DFT results

We ran PET-OMAD-S (machine-learned potential) on monoclinic HgMgZn₄S₄Se₂ (#8) and found that its vt (polycrystal) is 2.177 km/s and its Debye temperature from elastic constants is 260.8 K. We ran PET-MAD-S 1.6 (machine-learned potential) on orthorhombic Al₂Ga₂Sb₃Bi (#25) and found that its vt (polycrystal) is 2.236 km/s and its Debye temperature from elastic constants is 238.4 K. When orthorhombic Ba₂SnO₄ (#55) is calculated with PBE, the vt (polycrystal) is 2.370 km/s and the Debye temperature from elastic constants is 305.5 K. When orthorhombic CaZn₄Pd (#65) is calculated with PET-OMat-S (machine-learned potential), the vt (polycrystal) is 2.321 km/s and the Debye temperature from elastic constants is 295.3 K. We ran PET-OMAD-S (machine-learned potential) on orthorhombic MgCdZnS₃ (#20) and found that its vt (polycrystal) is 2.346 km/s and its Debye temperature from elastic constants is 280.2 K. We ran PBEsol on triclinic ScInGeSiO₇ (#1) and found that its vt (polycrystal) is 3.466 km/s and its Debye temperature from elastic constants is 502.1 K. When Nb5VSn2 (P-4m2) is calculated with PET-MAD-S 1.6 (machine-learned potential), the vt (polycrystal) is 2.475 km/s and the Debye temperature from elastic constants is 314.4 K. When monoclinic NaSbO₂ (#15) is calculated with PBE, the vt (polycrystal) is 1.968 km/s and the Debye temperature from elastic constants is 257.3 K.